compound & space group & case & functional & remark & 300 K lattice thermal conductivity k⊥c [W m-1 K-1] & lattice thermal conductivity along the c axis at 300 K [W m-1 K-1] \\
\hline
4H-SiC & P63mc & O on C's site, 4H polytype, hexagonal (h) C site, charge +2, no free-carrier scattering, 1e20 defects/cm³ & HSE06 (partly with r2SCAN force constants) + T-matrix and Boltzmann transport & the same calculation in r2SCAN missed its lab check on dopants that give free carriers; the defect's scattering is probably a little low & 275 & 229 \\